Computed values

MgHgTe<sub>2</sub> [P3m1]; r2SCAN; r2SCAN gap without the coupling 0.80 eV